Formula, Case, Theory, Remark, Result
amorphous oxide with a metal composition of In:Ga:Zn = 3:1:2, "O atom (bonded to 1 In and 2 Ga; 2.64 Å from the defect) at an O vacancy holding one H (charge -1; as H on metal; the missing O was bonded to 1 In, 1 Ga and 2 Zn; nearest metals Ga at 2.0 Å, Zn at 2.1 Å, Zn at 2.1 Å, In at 2.5 Å and Ga at 3.3 Å)", r²SCAN, "not checked against measurements; a learned potential made the glass; it may ionize in a larger cell; metals trap two of the electrons, and in HSE06 such forms are almost never as stable as charge +1; without the cell's charged background, about 0.2 eV higher per unit of positive charge; with the core hole its sign may differ", "O 1s binding energy shift without final-state effects, relative to the O average in the defect-free film -0.04 eV; O 1s binding energy shift in the initial-state approximation, relative to the same atom without the defect -0.14 eV"
a-In-Ga-O (cation ratio In:Ga = 2:1), "O atom (bonded to 3 In and 1 Ga; 4.00 Å from the defect) at an O vacancy holding one H (charge -1; as H on metal; the missing O was bonded to 4 In; nearest metals In at 2.1 Å, In at 2.2 Å, In at 2.3 Å, In at 2.4 Å and Ga at 2.7 Å)", r²SCAN, "not checked against measurements; a learned potential made the glass; it may ionize in a larger cell; metals trap two of the electrons, and in HSE06 such forms are almost never as stable as charge +1; without the cell's charged background, about 0.2 eV higher per unit of positive charge; with the core hole its sign may differ", "O 1s binding energy shift without final-state effects, relative to the O average in the defect-free film 0.17 eV; O 1s binding energy shift in the initial-state approximation, relative to the same atom without the defect 0.01 eV"
amorphous oxide with a metal composition of In:Ga:Zn = 3:2:1, "O atom (bonded to 3 In and 1 Ga; 1.80 Å from the defect) at interstitial H (charge +1; as a hydroxyl; nearest metals Ga at 2.5 Å, In at 2.6 Å, In at 2.7 Å, In at 2.8 Å and In at 2.8 Å)", r²SCAN, "not checked against measurements; a learned potential made the glass; without the cell's charged background, about 0.2 eV higher per unit of positive charge; with the core hole its sign may differ", "O 1s binding energy shift without final-state effects, relative to the O average in the defect-free film 0.19 eV; O 1s binding energy shift in the initial-state approximation, relative to the same atom without the defect 0.42 eV"
amorphous oxide with a metal composition of In:Ga:Zn = 2:3:1, "O atom (bonded to 1 Ga and 2 Zn; 3.84 Å from the defect) at an O vacancy (charge +2; the missing O was bonded to 2 Ga and 1 Zn; nearest metals Ga at 1.7 Å, Ga at 2.3 Å, Zn at 2.5 Å, Ga at 3.4 Å and Zn at 3.7 Å)", r²SCAN, "not checked against measurements; a learned potential made the glass; includes a lasting rearrangement of the glass; without the cell's charged background, about 0.2 eV higher per unit of positive charge; with the core hole its sign may differ", "O 1s binding energy shift without final-state effects, relative to the O average in the defect-free film -0.59 eV; O 1s binding energy shift in the initial-state approximation, relative to the same atom without the defect -0.11 eV"
a-Ga-Zn-O (cation ratio Ga:Zn = 1:1), "O atom (neighbours Ga at 1.86 Å (which has 5 O), Ga at 1.88 Å (5 O), Zn at 1.94 Å (4 O), Zn at 2.45 Å (4 O); 2.51 Å from the defect) at interstitial H (charge -1; as H on metal; nearest metals Zn at 1.7 Å, Ga at 1.8 Å, Zn at 3.1 Å, Zn at 3.2 Å and Ga at 3.2 Å)", r²SCAN, "not checked against measurements; a learned potential made the glass; usually not the lowest form at this charge; without the cell's charged background, about 0.2 eV higher per unit of positive charge; with the core hole its sign may differ", "O 1s binding energy shift without final-state effects, relative to the O average in the defect-free film -0.84 eV; O 1s binding energy shift in the initial-state approximation, relative to the same atom without the defect -0.84 eV"
amorphous oxide with a metal composition of In:Ga:Zn = 4:1:1, "O atom (of a hydroxyl; neighbours Zn at 2.07 Å (which has 5 O), In at 2.25 Å (6 O), In at 2.31 Å (6 O); H at 0.969 Å; 0.97 Å from the defect) at interstitial H (charge -1; as a hydroxyl; nearest metals Zn at 2.4 Å, In at 2.5 Å, Zn at 2.7 Å, In at 2.8 Å and In at 3.0 Å)", r²SCAN, "not checked against measurements; a learned potential made the glass; it may ionize in a larger cell; metals trap two of the electrons, and in HSE06 such forms are almost never as stable as charge +1; without the cell's charged background, about 0.2 eV higher per unit of positive charge; with the core hole its sign may differ", "O 1s binding energy shift without final-state effects, relative to the O average in the defect-free film 0.69 eV; O 1s binding energy shift in the initial-state approximation, relative to the same atom without the defect 1.19 eV"
a-In-Ga-O (cation ratio In:Ga = 1:1), "O atom (bonded to 2 In and 1 Ga; 3.61 Å from the defect) at interstitial H (charge +1; as a hydroxyl; nearest metals Ga at 2.4 Å, Ga at 2.4 Å, In at 2.8 Å, In at 2.9 Å and Ga at 3.0 Å)", r²SCAN, "not checked against measurements; a learned potential made the glass; includes a lasting rearrangement of the glass; without the cell's charged background, about 0.2 eV higher per unit of positive charge; with the core hole its sign may differ", "O 1s binding energy shift without final-state effects, relative to the O average in the defect-free film -0.11 eV; O 1s binding energy shift in the initial-state approximation, relative to the same atom without the defect -0.04 eV"
a-In-Zn-O (cation ratio In:Zn = 5:1), "O atom (bonded to 2 In and 1 Zn; 2.50 Å from the defect) at interstitial H (charge -1; as H on metal; nearest metals In at 1.8 Å, In at 1.9 Å, Zn at 2.2 Å, Zn at 3.5 Å and In at 3.5 Å)", r²SCAN, "not checked against measurements; a learned potential made the glass; usually not the lowest form at this charge; without the cell's charged background, about 0.2 eV higher per unit of positive charge; with the core hole its sign may differ", "O 1s binding energy shift without final-state effects, relative to the O average in the defect-free film -0.55 eV; O 1s binding energy shift in the initial-state approximation, relative to the same atom without the defect 0.13 eV"
glassy In2O3, "O atom (bonded to 4 In; 2.73 Å from the defect) at an O vacancy holding one H (charge +1; as H on metal; the missing O was bonded to 4 In; nearest metals In at 1.9 Å, In at 2.2 Å, In at 2.2 Å, In at 2.7 Å and In at 3.4 Å)", r²SCAN, "not checked against measurements; a learned potential made the glass; without the cell's charged background, about 0.2 eV higher per unit of positive charge; with the core hole its sign may differ", "O 1s binding energy shift without final-state effects, relative to the O average in the defect-free film 0.65 eV; O 1s binding energy shift in the initial-state approximation, relative to the same atom without the defect 0.11 eV"
amorphous oxide with a metal composition of In:Ga:Zn = 1:4:1, "O atom (bonded to 3 Ga; 3.14 Å from the defect) at an O vacancy (charge +2; the missing O was bonded to 2 Ga and 1 Zn; nearest metals Zn at 2.0 Å, Ga at 2.3 Å, Ga at 2.6 Å, In at 3.0 Å and Ga at 3.7 Å)", r²SCAN, "not checked against measurements; a learned potential made the glass; includes a lasting rearrangement of the glass; without the cell's charged background, about 0.2 eV higher per unit of positive charge; with the core hole its sign may differ", "O 1s binding energy shift without final-state effects, relative to the O average in the defect-free film 0.74 eV; O 1s binding energy shift in the initial-state approximation, relative to the same atom without the defect 0.13 eV"
a-Ga-Zn-O (cation ratio Ga:Zn = 5:1), "O atom (bonded to 2 Ga and 1 Zn; 2.46 Å from the defect) at interstitial H (charge -1; as H on metal; nearest metals Ga at 1.5 Å, Zn at 2.1 Å, Ga at 2.5 Å, Ga at 2.8 Å and Ga at 2.9 Å)", r²SCAN, "not checked against measurements; a learned potential made the glass; usually not the lowest form at this charge; without the cell's charged background, about 0.2 eV higher per unit of positive charge; with the core hole its sign may differ", "O 1s binding energy shift without final-state effects, relative to the O average in the defect-free film -0.36 eV; O 1s binding energy shift in the initial-state approximation, relative to the same atom without the defect 0.04 eV"
amorphous oxide with a metal composition of In:Ga:Zn = 1:2:1, "O atom (bonded to 3 Ga; 3.35 Å from the defect) at interstitial H (charge -1; as a hydroxyl; nearest metals Zn at 2.3 Å, Zn at 2.4 Å, Ga at 2.6 Å, Zn at 2.8 Å and Ga at 3.1 Å)", r²SCAN, "not checked against measurements; a learned potential made the glass; metals trap two of the electrons, and in HSE06 such forms are almost never as stable as charge +1; without the cell's charged background, about 0.2 eV higher per unit of positive charge; with the core hole its sign may differ", "O 1s binding energy shift without final-state effects, relative to the O average in the defect-free film 0.82 eV; O 1s binding energy shift in the initial-state approximation, relative to the same atom without the defect 0.16 eV"
amorphous In-Ga oxide (In:Ga = 1:5), "O atom (bonded to 3 Ga; 3.01 Å from the defect) at an O vacancy holding one H (charge -1; as H on metal; the missing O was bonded to 4 Ga; nearest metals Ga at 1.4 Å, Ga at 1.8 Å, Ga at 2.3 Å, Ga at 2.5 Å and Ga at 3.3 Å)", r²SCAN, "not checked against measurements; a learned potential made the glass; it may ionize in a larger cell; metals trap two of the electrons, and in HSE06 such forms are almost never as stable as charge +1; without the cell's charged background, about 0.2 eV higher per unit of positive charge; with the core hole its sign may differ", "O 1s binding energy shift without final-state effects, relative to the O average in the defect-free film -0.37 eV; O 1s binding energy shift in the initial-state approximation, relative to the same atom without the defect -0.14 eV"
amorphous InGaZnO4 cooled from the melt at 3 K/ps, "O atom (bonded to 1 In and 2 Ga; 3.18 Å from the defect) at an O vacancy (charge 0; the missing O was bonded to 2 In and 1 Ga; nearest metals In at 1.4 Å, In at 2.3 Å, Ga at 2.4 Å, In at 3.1 Å and Zn at 3.2 Å)", r²SCAN, not checked against measurements; a learned potential made the glass; with the core hole its sign may differ, "O 1s binding energy shift without final-state effects, relative to the O average in the defect-free film 0.03 eV; O 1s binding energy shift in the initial-state approximation, relative to the same atom without the defect -0.25 eV"
a-Ga-Zn-O (cation ratio Ga:Zn = 1:2), "O atom (bonded to 1 Ga and 3 Zn; 2.64 Å from the defect) at an O vacancy holding one H (charge -1; as H on metal; the missing O was bonded to 1 Ga and 3 Zn; nearest metals Zn at 1.3 Å, Ga at 1.7 Å, Zn at 2.0 Å, Zn at 2.1 Å and Zn at 3.2 Å)", r²SCAN, "not checked against measurements; a learned potential made the glass; it may ionize in a larger cell; metals trap two of the electrons, and in HSE06 such forms are almost never as stable as charge +1; without the cell's charged background, about 0.2 eV higher per unit of positive charge; with the core hole its sign may differ", "O 1s binding energy shift without final-state effects, relative to the O average in the defect-free film 0.21 eV; O 1s binding energy shift in the initial-state approximation, relative to the same atom without the defect 0.03 eV"
amorphous oxide with a metal composition of In:Ga:Zn = 2:1:3, "O atom (bonded to 1 In, 1 Ga and 2 Zn; 3.03 Å from the defect) at an O vacancy holding two H (charge 0; as two H on metals; the missing O was bonded to 2 In and 2 Zn; nearest metals In at 2.2 Å, In at 2.2 Å, Zn at 2.4 Å, Zn at 3.1 Å and Zn at 3.1 Å)", r²SCAN, not checked against measurements; a learned potential made the glass; with the core hole its sign may differ, "O 1s binding energy shift without final-state effects, relative to the O average in the defect-free film 0.94 eV; O 1s binding energy shift in the initial-state approximation, relative to the same atom without the defect 0.16 eV"
glassy Ga2O3, "O atom (bonded to 3 Ga; 3.22 Å from the defect) at interstitial H (charge -1; as H on metal; nearest metals Ga at 1.6 Å, Ga at 2.0 Å, Ga at 2.7 Å, Ga at 2.9 Å and Ga at 2.9 Å)", r²SCAN, "not checked against measurements; a learned potential made the glass; usually not the lowest form at this charge; without the cell's charged background, about 0.2 eV higher per unit of positive charge; with the core hole its sign may differ", "O 1s binding energy shift without final-state effects, relative to the O average in the defect-free film 0.12 eV; O 1s binding energy shift in the initial-state approximation, relative to the same atom without the defect 0.01 eV"
a-In-Zn-O (cation ratio In:Zn = 1:2), "O atom (neighbours Zn at 1.96 Å (which has 4 O), Zn at 2.01 Å (4 O), Zn at 2.02 Å (4 O), In at 2.13 Å (5 O)), quenched structure 6, no defects", r²SCAN, not checked against measurements; a learned potential made the glass, "O 1s binding energy shift without final-state effects, relative to the O average in the defect-free film 0.27 eV"
amorphous Ga-Zn oxide (Ga:Zn = 2:1), "O atom (bonded to 2 Ga and 1 Zn; 2.61 Å from the defect) at interstitial H (charge -1; as H on metal; nearest metals Ga at 1.6 Å, Zn at 2.1 Å, Ga at 2.3 Å, Ga at 2.9 Å and Ga at 3.1 Å)", r²SCAN, "not checked against measurements; a learned potential made the glass; usually not the lowest form at this charge; includes a lasting rearrangement of the glass; without the cell's charged background, about 0.2 eV higher per unit of positive charge; with the core hole its sign may differ", "O 1s binding energy shift without final-state effects, relative to the O average in the defect-free film -0.55 eV; O 1s binding energy shift in the initial-state approximation, relative to the same atom without the defect 0.07 eV"
amorphous oxide with a metal composition of In:Ga:Zn = 1:1:4, "O atom (bonded to 1 In, 1 Ga and 2 Zn; 3.05 Å from the defect) at an O vacancy holding two H (charge +2; as one H on metal and a hydroxyl; the missing O was bonded to 2 In and 2 Zn; nearest metals In at 1.9 Å, Zn at 2.1 Å, Zn at 2.2 Å, Ga at 3.1 Å and In at 3.2 Å)", r²SCAN, "not checked against measurements; a learned potential made the glass; without the cell's charged background, about 0.2 eV higher per unit of positive charge; with the core hole its sign may differ", "O 1s binding energy shift without final-state effects, relative to the O average in the defect-free film 0.65 eV; O 1s binding energy shift in the initial-state approximation, relative to the same atom without the defect 0.22 eV"
a-In-Zn-O (cation ratio In:Zn = 1:5), "O atom (bonded to 1 In and 3 Zn; 3.10 Å from the defect) at an O vacancy (charge +2; the missing O was bonded to 4 Zn; nearest metals Zn at 1.9 Å, Zn at 2.0 Å, Zn at 2.1 Å, Zn at 2.9 Å and Zn at 3.3 Å)", r²SCAN, "not checked against measurements; a learned potential made the glass; without the cell's charged background, about 0.2 eV higher per unit of positive charge; with the core hole its sign may differ", "O 1s binding energy shift without final-state effects, relative to the O average in the defect-free film 0.37 eV; O 1s binding energy shift in the initial-state approximation, relative to the same atom without the defect 0.32 eV"
amorphous oxide with a metal composition of In:Ga:Zn = 5:1:6, "O atom (neighbours Ga at 1.86 Å (which has 4 O), In at 2.13 Å (4 O), In at 2.19 Å (5 O); 1.49 Å from the defect) at an O vacancy (charge +2; the missing O was bonded to 2 In and 1 Ga; nearest metals Ga at 1.8 Å, In at 2.4 Å, In at 2.6 Å, Zn at 3.2 Å and In at 3.5 Å)", r²SCAN, "not checked against measurements; a learned potential made the glass; without the cell's charged background, about 0.2 eV higher per unit of positive charge; with the core hole its sign may differ", "O 1s binding energy shift without final-state effects, relative to the O average in the defect-free film 0.57 eV; O 1s binding energy shift in the initial-state approximation, relative to the same atom without the defect 0.59 eV"
amorphous In-Zn oxide (In:Zn = 1:3), "O atom (bonded to 2 In and 2 Zn; 2.35 Å from the defect) at interstitial H (charge -1; as a hydroxyl; nearest metals Zn at 2.5 Å, In at 2.5 Å, Zn at 2.6 Å, In at 2.7 Å and Zn at 2.7 Å)", r²SCAN, "not checked against measurements; a learned potential made the glass; it may ionize in a larger cell; metals trap two of the electrons, and in HSE06 such forms are almost never as stable as charge +1; without the cell's charged background, about 0.2 eV higher per unit of positive charge; with the core hole its sign may differ", "O 1s binding energy shift without final-state effects, relative to the O average in the defect-free film 0.09 eV; O 1s binding energy shift in the initial-state approximation, relative to the same atom without the defect 0.33 eV"
a-In-Zn-O (cation ratio In:Zn = 1:1), "O atom (bonded to 3 In; to 4 In without the defect; 2.03 Å from the defect) at an O vacancy holding two H (charge 0; as two H on metals; the missing O was bonded to 3 In; nearest metals In at 1.9 Å, In at 2.3 Å, In at 2.4 Å, Zn at 3.2 Å and Zn at 3.3 Å)", r²SCAN, not checked against measurements; a learned potential made the glass; includes a lasting rearrangement of the glass; with the core hole its sign may differ, "O 1s binding energy shift without final-state effects, relative to the O average in the defect-free film -0.06 eV; O 1s binding energy shift in the initial-state approximation, relative to the same atom without the defect -0.05 eV"